First-principles data

Formula; Space group; Functional; ρλ along the c-axis [10⁻¹⁶ Ω m²]
MoNW; No. 109; r2SCAN meta-GGA; 10.43